Simulation summary

At the r2SCAN level, Y$_3$Pd$_7$Ge$_2$ (I4/mmm, #139) shows a mean Bader basin volume (Y) of 14.6 Å³, a mean Bader basin volume (Pd) of 20.4 Å³ and a mean Bader basin volume (Ge) of 17.0 Å³.
At the r2SCAN level, Hf2Fe3Ge (P63/mmc) shows a mean Bader basin volume (Hf) of 14.2 Å³, a mean Bader basin volume (Fe) of 14.0 Å³ and a mean Bader basin volume (Ge) of 17.2 Å³.
According to r2SCAN, Ca$_2$YTaO$_6$ (Pc, #7) has a mean Bader basin volume (Ca) of 11.6 Å³, a mean Bader basin volume (Y) of 12.7 Å³, a mean Bader basin volume (Ta) of 8.9 Å³ and a mean Bader basin volume (O) of 14.3 Å³.
At the r²SCAN+rVV10 level, Ba$_4$AlAs$_4$ (P4$_2$/nmc, #137) shows a mean Bader basin volume (Ba) of 29.8 Å³, a mean Bader basin volume (Al) of 7.6 Å³ and a mean Bader basin volume (As) of 43.6 Å³.
According to r²SCAN+rVV10, Sn$_2$AsSe (R$\bar{3}$m, #166) has a mean Bader basin volume (Sn) of 22.3 Å³, a mean Bader basin volume (As) of 26.4 Å³ and a mean Bader basin volume (Se) of 28.4 Å³.
According to r2SCAN, AcPa9O20 (P-1, #2) has a mean Bader basin volume (Ac) of 19.8 Å³, a mean Bader basin volume (Pa) of 16.4 Å³ and a mean Bader basin volume (O) of 12.6 Å³.
According to r2SCAN, Li$_2$Ca$_5$F$_{12}$ (C2/m, #12) has a mean Bader basin volume (Li) of 2.9 Å³, a mean Bader basin volume (Ca) of 11.7 Å³ and a mean Bader basin volume (F) of 15.4 Å³.
At the r²SCAN+rVV10 level, CuMnFeTe$_3$ (P2$_1$/m, #11) shows a mean Bader basin volume (Cu) of 14.0 Å³, a mean Bader basin volume (Mn) of 12.6 Å³, a mean Bader basin volume (Fe) of 13.0 Å³ and a mean Bader basin volume (Te) of 35.0 Å³.
At the r²SCAN+rVV10 level, Pd$_4$SnSb$_{12}$ (Im$\bar{3}$, #204) shows a mean Bader basin volume (Pd) of 19.5 Å³, a mean Bader basin volume (Sn) of 28.6 Å³ and a mean Bader basin volume (Sb) of 26.7 Å³.
At the r2SCAN level, MgAgGa4 (P2/m) shows a mean Bader basin volume (Mg) of 6.6 Å³, a mean Bader basin volume (Ag) of 18.7 Å³ and a mean Bader basin volume (Ga) of 20.4 Å³.
At the r²SCAN+U level, Fe$_3$Pu(BO$_3$)$_4$ (C2, #5) shows a mean Bader basin volume (Fe) of 7.6 Å³, a mean Bader basin volume (Pu) of 17.8 Å³, a mean Bader basin volume (B) of 1.5 Å³ and a mean Bader basin volume (O) of 13.1 Å³.
At the r²SCAN+rVV10 level, AlSbI6 (C2/m) shows a mean Bader basin volume (Al) of 6.9 Å³, a mean Bader basin volume (Sb) of 25.0 Å³ and a mean Bader basin volume (I) of 50.7 Å³.